Calculated properties

Crystal; Symmetry; System; Method; Ionization energy [eV]
MnGeO4; P2/c; (1 1 0) surface plane; r2SCAN; 7.55